Task: estimate the HSE06 ΔSCF on r²SCAN geometries result for an O atom (of a hydroxyl; neighbours Zn at 1.97 Å (which has 4 O), In at 2.14 Å (6 O); H at 1.004 Å; 1.0 Å from the defect) at interstitial H (charge -1; as a hydroxyl; nearest metals Zn at 2.3 Å, In at 2.5 Å, Zn at 2.6 Å, In at 2.8 Å and In at 2.8 Å) in amorphous In-Ga-Zn-O (In:Ga:Zn = 2:1:3) (remark: a learned potential made the glass; it may ionize in a larger cell; metals trap two of the electrons, and in HSE06 such forms are almost never as stable as charge +1; without the cell's charged background, about 0.2 eV higher per unit of positive charge).
Answer: O 1s BE shift vs. mean O BE of the defect-free film 0.58 eV

Task: estimate the HSE06 ΔSCF on r²SCAN+rVV10 geometries result for a C atom (in C16H41HfN4; bonded to 2 H, N and C; one of 8 alike) of reacted Hf(NEt2)4 (turned into C16H41HfN4 (with H from the slab, on O)) on Si(100)-(2×1), with one OH and one H on each dimer, and every OH on the same side of the row (coverage 0.42 per nm²) (remark: not checked against measurements; the surface is metastable, as it has a lower form; other products may be lower).
Answer: core-level C 1s binding-energy shift (relative to C bonded to 2 H, N and C in gaseous Hf(NEt2)4, a mean over 8 such atoms) -0.70 eV

Q: What does HSE06 give for Ge on Y's site in cubic Y2O3 (space group Ia-3) (on the Y site with 6 O neighbours at a mean 2.28 Å, net spin 0 μB at charge -1 and 1 μB at charge -2, in a metastable form at charge -1) (remark: one vibration describes it poorly; such values missed their lab check)?
A: The Huang–Rhys S of the final charge state -1 after a vertical transition at the geometry of charge state -2 is 61, the effective phonon energy at charge -1, -1/-2 configuration coordinate is 22 meV and the effective phonon energy at charge -2, -1/-2 configuration coordinate is 20 meV.

Task: estimate the HSE06-D3(BJ)//r²SCAN+rVV10 result for the reaction O-SiMe2Cl* + H2O → O-SiMe2(OH)* + HCl (co-reactant's ligand exchange; following O-H* + SiMe2Cl2 → O-SiMe2Cl* + HCl; the grafted Si is bonded to one O of the surface) on a-SiO2 surface with an areal OH density of 4.1 × 10¹⁴ cm⁻² (simulation cell of area 1.45 nm²) (remark: not checked against measurements; one patch of a glass that a learned potential made).
Answer: binding energy of the reactant to the surface (negative if bound) -0.49 eV, reaction energy after byproduct desorption, relative to the separated reactants -0.04 eV, E(separated products) − E(separated reactants) at the best site found -0.11 eV, ΔE (separated reactants → adsorbed products, before desorption) -0.40 eV and gaseous product desorption energy 0.36 eV

Task: estimate the DD-r²SCAN result for Au replacing Si in zinc-blende SiGe (ordered alloy, ground-state structure in each charge state) (remark: the spin is unsure; not checked against measurements).
Answer: min eig(P_ij), elastic dipole tensor, q = -1, E_F − E_VBM = 0 (positive for expansion) -6.2 eV, intermediate principal double-force moment of the defect (elastic dipole, positive = expansive), charge -1, Fermi level at the top of the valence band 7.2 eV and largest principal value of the elastic dipole tensor in charge state -1 with the Fermi level at the VBM (positive for lattice expansion) 7.2 eV

Q: What does HSE06 ΔSCF on r²SCAN+rVV10 geometries give for a surface Hf atom (bonded to 4 O and 2 F, and to N of the adsorbate; 0.9 Å below the adsorbate-free surface's top heavy atom) beside intact adsorbed SiMe3(NMe2) on monoclinic HfO2(001) after fluorination, with 7.6 F atoms/nm² in bridge sites (areal coverage of 0.95 per square nanometer) (remark: its lab check passed, but had no case like this; one of several forms of this termination; the surface is metastable, as it has a lower form; its calibration, in a metal, may not carry over; less sure for a transition metal in a compound)?
A: The Hf 4f7/2 binding energy (referenced to the vacuum level of the adsorbate-free surface, calibrated to one measured line) is 22.70 eV.

Task: estimate the r²SCAN result for Si substituting for Ga near the Si3N4/Al0.25Ga0.75N interfaces on both polar faces (depth 3.9 Å in Al0.25Ga0.75N, interface 2 = N-polar (000-1) Al0.25Ga0.75N meeting Si3N4, 4 N nearest neighbours) (remark: one site in one model; shallow levels aren't counted).
Answer: equilibrium defect charge state across the full band gap of Al0.25Ga0.75N 1 e

Task: estimate the HSE06 on r²SCAN geometries result for an Ir atom dissolved interstitially in amorphous Zr2Al2O7 (q = -1, E_F = E_g/2 above the VBM, average of the lowest-energy sites of all cells) (remark: not checked against measurements; a learned potential made the glass).
Answer: solution energy relative to a free Ir atom -1.82 eV

Task: estimate the r²SCAN+rVV10 result for the reaction La-O + CH3OH → La-OCH3 + H-O of one molecule with one La-O bond in amorphous phase of La2Si2O7 (representative site with a 2.64 Å La–O bond, target La bound to 8 O, leaving O bound to 1 Si and 3 La inclined at 94°, 98° and 113° to the bond, initial state with the molecule adjacent) (remark: a learned potential made the glass; other bonds change too).
Answer: Bader effective charge of the La being attacked 2.23 e, Bader charge of the leaving oxygen -1.56 e, Bader charge of the molecule-derived O -1.26 e and atoms-in-molecules (AIM) net charge of the transferred hydrogen 0.64 e

Task: estimate the CCSD(T)//PBE0-D3(BJ) result for the gas-phase reaction Mn(CO)5 → Mn(CO)4 + CO (remark: a ground state's spin is unsure; a large T1 diagnostic; the program warned about an electronic state).
Answer: BDE at 298 K -519.8 kJ mol⁻¹

Task: estimate the r²SCAN result for a Sb-on-Ga antisite in GaSb (N↑ − N↓ equivalent to 0 μB at q = +2 and 1 μB at q = +1) (remark: such values missed their lab check).
Answer: structural relaxation energy of the q = +2 state from the atomic positions of the q = +1 state 0.08 eV, Huang–Rhys S of the final charge state +2 after a vertical transition at the geometry of charge state +1 5.9, effective phonon energy at charge +2, +2/+1 configuration coordinate 13 meV, structural relaxation energy of the q = +1 state from the atomic positions of the q = +2 state 0.07 eV, Huang–Rhys S of the final charge state +1 after a vertical transition at the geometry of charge state +2 5.8 and effective phonon energy at charge +1, +2/+1 configuration coordinate 12 meV

Q: What does rev-vdW-DF2 give for the reaction C2H2* → 2 CH* on Si-terminated ZrSi2(021) (axes c < a < b) (remark: this method missed its lab check)?
A: The barrier height from the adsorbed reactant to the transition state is 1.18 eV and the apparent activation energy relative to the gas-phase reactant is -1.36 eV.

Q: What does r²SCAN+rVV10//rev-vdW-DF2 give for the reaction Ru(hfac)2(CO)2* → Ru(CF3C(O)CC(CF3)O)(hfac)(CO)2* + H* on Ru(0001) precovered with 0.6 hfac per nm² (1.59 nm² cell, hfac: hexafluoroacetylacetonate) (remark: the same calculation in rev-vdW-DF2 missed its lab check on clean surfaces' barriers)?
A: The coverage-induced shift of the transition-state energy from its clean-surface value, both relative to the gas phase is -0.36 eV.

Q: What does r²SCAN+rVV10 give for a free-standing (001) slab of polar orthorhombic (Pca21) Hf0.5Zr0.5O2 with 6 cation layers (c-axis polar, Hf and Zr planes alternating, (1×2) cell, 2 OH⁻ adsorbed at the positive polar face and 2 H⁺ at the negative polar face, 2 Sc substituted for Hf and 1 O vacancy in each 53 Å² cell, dopants in the first cation layer of the negative polar face) (remark: not checked against measurements)?
A: The Sc substitution energy, bixbyite-structure Sc2O3 consumed and monoclinic HfO2 produced is -0.291 eV per Sc.

Task: estimate the ωB97M-V//ωB97X-D3(BJ) result for the vapor-phase ligand metathesis of WH2F4 with AlH3 giving WH3F3 and AlH2F (remark: not checked against measurements; part of the path wasn't followed, so the barrier may be higher).
Answer: 298 K enthalpy of the transition structure on the singlet PES relative to infinitely separated reactants -60.6 kJ mol⁻¹

Q: What does HSE06 give for a C–C defect pair (C_N–C_N) in Si2N2O (space group Cmc2_1) (charge 0, spin 1, about C1 symmetry, nucleus: Si with 1 O at 1.62 Å, 2 N at 1.72 to 1.73 Å and 1 C at 1.80 Å, 4.15 Å from the atom with the most spin) (remark: the isotropic part lacks core polarization)?
A: The Fermi-contact hyperfine coupling a for silicon-29 is 17.6 MHz and the b(²⁹Si) (A∥ = a + 2b) is -0.64 MHz.

Q: What does dielectric-dependent r²SCAN hybrid on r²SCAN geometries give for interstitial O at the B core of the 30° Shockley partial in BAs (space group F-43m) (Burgers vector 1/6⟨112⟩, line along ⟨110⟩, glide plane (111), core structure: glide set, with its core atoms paired along the line, one defect per 13.5 Å of line) (remark: the same calculation in r2SCAN missed its lab check in Si)?
A: The defect–dislocation interaction energy at defect charge q = 0, with attraction counted as positive is 2.28 eV.

Task: estimate the r²SCAN + defect scattering theory result for a vacancy–O defect pair (V_Ca–O_i) in Al4Ca (space group I4/mmm) (remark: not checked against measurements).
Answer: isotropic average of the dilute-limit defect resistivity per at.% 39.4 μΩ cm per at.%, specific residual resistivity along the a axis (dilute limit) 23.5 μΩ cm per at.% and c-axis residual resistivity per atomic percent in the dilute limit 71.3 μΩ cm per at.%

Task: estimate the harmonic transition-state theory on rev-vdW-DF2 result for the surface reaction MoO2Cl2_ads → MoO2Cl_ads + Cl_ads on Mo(321) with 7.2 × 10¹⁴ cm⁻² of preadsorbed CO (A = 1.11 nm²) (remark: this method missed its lab check on clean surfaces' barriers; the barrier may be too high, as the path starts above the reactants' lowest state; the surface itself rearranges; the layer rearranges into a higher form than its reference, and a lower one may exist; may be too fast, as any rise to the separated fragments isn't counted).
Answer: log10 of the probability of reaction per impinging gas molecule at 300 °C, provided the layer does not block it 0.0

Q: What does HSE06 give for C on O's site in MgO (space group Fm-3m) (net spin 1 μB at charge +5 and 0 μB at charge +4) (remark: it has rearranged away from the named sites; one charge is never the lowest (negative U); an unsure charge correction; such energies were too low in their lab check)?
A: The photon energy of vertical emission on electron capture at charge +5, if radiative is 4.75 eV and the vertical excitation energy from the VBM to the defect level, initial charge state +5 is 1.79 eV.

Task: estimate the binary-encounter-Bethe (BEB) theory on G0W0 levels//ωB97X-D3(BJ) result for gaseous GeF2Br2 (name: dibromodifluorogermane) (remark: not checked against measurements).
Answer: ionization rate constant K_iz for Maxwellian electrons at T_e = 2 eV 1.8e-16 m³/s, ionization rate constant K_iz for Maxwellian electrons at T_e = 3 eV 1.8e-15 m³/s, ionization rate constant K_iz for Maxwellian electrons at T_e = 5 eV 1.4e-14 m³/s and ionization rate constant K_iz for Maxwellian electrons at T_e = 10 eV 8e-14 m³/s

Q: What does ωB97M-V/SMD//B3LYP-D4 give for the intermediate in aqueous HF cleavage of the Si-N bond of Si(OH)3-NHSiH3, a Si3N4 cluster model (1 further explicit water, etchant at 1 mol/L, associative path; at this point: adduct)?
A: The WBI(Si–N_leaving) is 0.41, the IAO net charge q(Si) of the central atom is 1.91 e, the net atomic charge of the leaving N from IAO population analysis is -0.94 e and the Si–F Wiberg index for the newly created bond is 0.52.

Task: estimate the r²SCAN result for an O atom (bonded to 2 Ga and 2 Zn at 1.88 to 2.04 Å) in amorphous In-Ga-Zn-O (In:Ga:Zn = 5:1:3) (pristine, quenched model 6) (remark: such values missed their lab check; a learned potential made the glass).
Answer: oxygen-17 quadrupolar coupling C_Q 1.65 MHz and quadrupolar asymmetry parameter η_Q 0.34

Task: estimate the r²SCAN+rVV10//rev-vdW-DF2 result for the bond scission step SiH2I2* → SiHI2* + H* on the Co/Si-terminated (100) facet of CoSi decorated with Co adatoms at 20.5 nm⁻² (A = 1.17 nm²) (remark: the same calculation in rev-vdW-DF2 missed its lab check on clean surfaces' barriers; the energy of spin polarization is rev-vdW-DF2's; an adsorbed state may be short-lived; it may split as it lands; the saddle is mainly another motion than the bond's breaking; the slab's lower magnetic state isn't used; further bonds break past the saddle).
Answer: barrier height from the adsorbed reactant to the transition state 0.09 eV

Task: estimate the r²SCAN result for a Zn atom (bonded to 4 O; 3.47 Å from the defect) at interstitial H (charge +1; as a hydroxyl; nearest metals Zn at 2.4 Å, Zn at 2.5 Å, Ga at 2.6 Å, Zn at 2.7 Å and Ga at 3.4 Å) in amorphous gallium zinc oxide with an atomic Ga:Zn ratio of 1:2 (remark: such values missed their lab check; a learned potential made the glass; includes a lasting rearrangement of the glass).
Answer: ⁶⁷Zn C_Q 18.4 MHz and quadrupolar asymmetry parameter η_Q 0.67

Q: What does r²SCAN+rVV10 give for iPrOH adsorbed on bare wurtzite ZnO(10-10) (non-dissociative adsorption, θ = 0.75 nm⁻²)?
A: The adsorption energy (negative if bound) is -1.64 eV.

Q: What does r²SCAN give for an O vacancy near the interface of Al2O3 on Ga-terminated GaAs(001) (4.7 Å into the amorphous Al2O3 from interface 2, the lower cation-terminated (001) face of GaAs against Al2O3, at a site bonded to 4 Al) (remark: one site in one model; shallow levels aren't counted; includes a wider rearrangement of the stack; a lower structure may be missing)?
A: The equilibrium defect charge state across the full band gap of GaAs is 2 e.

Task: estimate the rev-vdW-DF2 on r²SCAN+rVV10 geometries result for individual Sc atom on a free-standing 1H-WSe2 membrane with a hole of one W atom and the six Se atoms bonded to it (remark: not checked against measurements; the empty opening is metastable; leaving the opening costs more; this method shows no barrier at that structure).
Answer: E_b for penetration through the sheet, from the landing site -0.02 eV

Task: estimate the r²SCAN result for S substituting for Si at the coincidence interface of tetragonal MoSi2(110) with TiN(001) (one solute atom per 1.06 nm², matched at 6:12 surface cells, rotated by 1.7°, TiN strained by 2.7% and -3.8%) (remark: this method missed its lab check; an idealized interface, with no sites tried inside the TiN).
Answer: Rice-Wang change in work of separation per solute atom, solute on the MoSi2 fracture surface (negative if embrittling) -1.10 eV and shift in the work of separation per unit interface area due to segregation, for cleavage leaving the solute on MoSi2 -0.17 J m-2

Task: estimate the ωB97M-V/SMD//B3LYP-D4 result for the first transition state in the aqueous cleavage of the Si-H bond of SiH(CH3)2-H (a cluster model of hydrogen-rich SiC or SiCO) by F⁻ (3 further explicit waters, etchant at 1 mol/L, associative path; at this point: Si-F forms).
Answer: WBI(Si–H_leaving) 0.77, IAO net charge q(Si) of the central atom 1.07 e, net atomic charge of the leaving H from IAO population analysis -0.29 e and Wiberg bond index (WBI) for the incipient Si–F bond 0.18

Q: What does HSE06 give for a H–N defect pair (H_i–N_O) in β-Ga2O3 (space group C2/m) (O sublattice position coordinated by 3 Ga atoms, mean separation 1.87 Å, total spin magnetization 0 μB (charge state +2), 1 μB (charge state +1), metastable state of the +1 defect) (remark: one charge is never the lowest (negative U); the pair isn't bound at some charges)?
A: The (2+/+) CTL above the VBM is 1.38 eV and the (2+/+) CTL below the CBM is 2.82 eV.

Q: What does HISS give for an F-decorated O vacancy near the Al2O3 interface on the As-terminated In0.5Ga0.5As(001) surface (1.8 Å into amorphous Al2O3 from interface 1, the upper As-terminated In0.5Ga0.5As(001) face against Al2O3) (remark: one site in one model; shallow levels aren't counted)?
A: The q(E_F = E_VBM), In0.5Ga0.5As is 1 e and the thermodynamically stable charge state at E_F = E_CBM in In0.5Ga0.5As is -1 e.